compound; symmetry; case; lab value; functional; result
Pd2LuBaP2; P-3m1; fixed BaLaPd2P2 cell; -; DFT-PBEsol; resistivity times mean free path, ρλ (along c) 1565 10⁻¹⁶ Ω m²
monoclinic ZrO2; P21/c; -; "refractive index = 2.19 (baddeleyite, mineral, biaxial); ZrO2 (phase not stated): electronic permittivity = 4.84"; r2SCAN+D3(BJ); "mean electronic relative permittivity 4.854; long-wavelength refractive index (mean over directions) 2.203"